Calculated properties

Formula; Symmetry; System; Functional; Remark; Result
Hf3Zr3Ti2N8; Cm; neutral Zr-on-Ti antisite (site 2 of 2), 48-atom cell; HSEsol; -; DOS near EF (about ±0.4 eV) 0.294 states/eV per atom
RuMnYC2; I-4m2; Co incorporated on the Ru sublattice (CoRu), 1 in 5; r2SCAN; doubtful: it relaxed to a cell whose proportions differ from the given one's by over 8%; "DOS near EF (about ±0.4 eV) 0.440 states/eV per atom; spin polarisation of the electronic states near the Fermi level -19.97 %; total spin magnetic moment of the cell 10.6 μB; largest local spin magnetic moment μ_spin 2.465 μB"
Hf2InN; R-3m; P substituting for N, 1 in 7; HSE06; -; DOS near EF (about ±0.4 eV) 0.311 states/eV per atom
Ir2Fe; C2/c; -; r2SCAN; -; "DOS near EF (about ±0.4 eV) 0.952 states/eV per atom; largest local spin magnetic moment μ_spin 3.180 μB"
Rh2NbTa5; P-4m2; neutral Ta on the Rh site (TaRh), 32-atom cell; HSE06; -; DOS near EF (about ±0.4 eV) 0.474 states/eV per atom
BiCuSr; P4/nmm; Y incorporated on the Sr sublattice (YSr), 1 in 8; r2SCAN; -; DOS near EF (about ±0.4 eV) 0.186 states/eV per atom
Ga3NiFe8; C2; far pair; PBEsol; -; "DOS near EF (about ±0.4 eV) 0.797 states/eV per atom; spin polarisation of the electronic states near the Fermi level -18.69 %; total spin magnetic moment of the cell 35.37 μB; largest local spin magnetic moment μ_spin 2.275 μB"
ZrTaSe2Te2; P-3m1; Nb substituting for Ta, 14.3% Nb; rVV10; doubtful: the cells may differ in a second way, such as a distortion that only some of them made, so their differences needn't come from the stated change; DOS near EF (about ±0.4 eV) 0.443 states/eV per atom
Al5CuTa2; P4/mmm; Zn incorporated on the Cu sublattice (ZnCu), 1 in 4; r2SCAN+rVV10; -; DOS near EF (about ±0.4 eV) 0.438 states/eV per atom
RuV7; Im-3m; neutral missing vanadium atom (Va_V) (next to 2 Ru and 6 V), 32-atom cell; HSE06; -; DOS near EF (about ±0.4 eV) 0.914 states/eV per atom
InAg4; I4/m; Li incorporated on the Ag sublattice (LiAg), 25% Li; TPSS; -; DOS near EF (about ±0.4 eV) 0.274 states/eV per atom
CuPdLaCa; F-43m; Sr incorporated on the La sublattice (SrLa), 1 in 8; r2SCAN+SOC; -; DOS near EF (about ±0.4 eV) 0.604 states/eV per atom
BiFeLaBaO6; Cm; -; BEEF-vdW; -; "DOS near EF (about ±0.4 eV) 0.164 states/eV per atom; spin polarisation of the electronic states near the Fermi level 22.72 %; largest local spin magnetic moment μ_spin 3.615 μB"
Cu6Pd; R-3m; -; LDA; -; DOS near EF (about ±0.4 eV) 0.302 states/eV per atom
TiKF2Cl2; P4/mmm; neutral missing K atom (VK), 24-atom cell; HSE06; -; "DOS near EF (about ±0.4 eV) 0.173 states/eV per atom; spin polarisation of the electronic states near the Fermi level 100 %; total spin magnetic moment of the cell 3 μB; largest local spin magnetic moment μ_spin 0.591 μB"
PdPbCs2Cl6; Fm-3m; -; MS2; -; DOS near EF (about ±0.4 eV) 0.369 states/eV per atom
LaAg3In2; P63/mmc; neutral La-on-In antisite, 36-atom cell; r2SCAN; -; DOS near EF (about ±0.4 eV) 0.405 states/eV per atom
Cu6CaSi2; P4/mmm; Sb incorporated on the Si sublattice (SbSi), 1 in 8; r2SCAN; -; DOS near EF (about ±0.4 eV) 0.274 states/eV per atom
Al6Rh3WNb2; Cmmm; -; LDA; -; DOS near EF (about ±0.4 eV) 0.462 states/eV per atom
Ti2MnTe6; -; sheet; mBEEF; -; "DOS near EF (about ±0.4 eV) 0.374 states/eV per atom; spin polarisation of the electronic states near the Fermi level 48.18 %; largest local spin magnetic moment μ_spin 3.568 μB"
FeNbY2Si2; P-4m2; -; PBEsol; -; "DOS near EF (about ±0.4 eV) 0.881 states/eV per atom; spin polarisation of the electronic states near the Fermi level -1.19 %; largest local spin magnetic moment μ_spin 1.758 μB"
Ti3Se5; P-1; -; r2SCAN+SOC; -; DOS near EF (about ±0.4 eV) 0.596 states/eV per atom
ZnAu2Mg4; R-3m; -; N12; -; DOS near EF (about ±0.4 eV) 0.310 states/eV per atom
Pt3RuCa2Si4; P-4m2; -; HISS; -; DOS near EF (about ±0.4 eV) 0.284 states/eV per atom